DFT results

1. CuGaSe2 (101) with a Li2S (110) overlayer, fit 2: r2SCAN+rVV10 work of separation 0.492 J/m², shortest distance across 2.20 Å, interface dipole -0.921 eV
2. Ge (111) with a SrGa2Te4 (010) overlayer: r2SCAN+rVV10 work of separation 0.699 J/m², shortest distance across 2.76 Å, interface dipole -1.66 eV
3. Hf2N2S (0001) with a Ru (0001) overlayer: r2SCAN+rVV10 (remark: this method failed a lab check: work of separation) work of separation 2.60 J/m²
4. NiSi (011) with a PdGa (100) overlayer, fit 3: r2SCAN+rVV10 work of separation 2.57 J/m², shortest distance across 2.37 Å, contact potential -0.119 eV
5. TbMg (100) with a TiSi2 (111) [Fddd] overlayer: r2SCAN+rVV10 work of separation 3.12 J/m², shortest distance across 2.69 Å, contact potential 1.66 eV
6. SrTiN2 (001) with an AlInN2 (100) [wurtzite (11-20)] overlayer: r2SCAN+rVV10 work of separation 2.49 J/m², shortest distance across 2.31 Å, interface dipole 2.90 eV
7. BaZnF4 (010) with a TiN (100) overlayer: r2SCAN+rVV10 (remark: this method failed a lab check: work of separation) work of separation 0.467 J/m²
8. Fm-3m TaC(100) on C2/m SrBi2O4(100): r2SCAN+rVV10 (remark: this method failed a lab check: work of separation) work of separation 0.659 J/m²
9. R-3c LaAlO3(10-14) on Fm-3m NaCl(110), fit 2: r2SCAN+rVV10 work of separation 1.03 J/m², shortest distance across 2.30 Å, interface dipole -0.0509 eV
10. TbMg (100) with a CoPt (001) overlayer: r2SCAN+rVV10 work of separation 4.44 J/m², shortest distance across 2.84 Å, contact potential 2.33 eV
11. CaAgAs (10-10) with a Sn (110) overlayer: r2SCAN+rVV10 (remark: this method failed a lab check: work of separation) work of separation 1.49 J/m²
12. monoclinic Ga2O3 (100) with a K2HgO2 (001) overlayer: r2SCAN+rVV10 work of separation 0.499 J/m², shortest distance across 1.89 Å, interface dipole -2.35 eV
13. P41212 TeO2(101) on Pna21 BeSiN2(010): r2SCAN+rVV10 work of separation 1.81 J/m², shortest distance across 1.69 Å, interface dipole -1.75 eV
14. Pnma Ni2Si(001) on P63/mmc Mg(10-11): r2SCAN+rVV10 work of separation 3.16 J/m², shortest distance across 2.52 Å, contact potential 0.836 eV
15. Si (110) with a K3OI (100) overlayer, fit 3: r2SCAN+rVV10 work of separation 1.99 J/m², shortest distance across 1.67 Å, interface dipole -4.72 eV
16. Ag (111) with a PtIn2 (111) overlayer: r2SCAN+rVV10 work of separation 1.70 J/m², shortest distance across 2.66 Å, contact potential -0.300 eV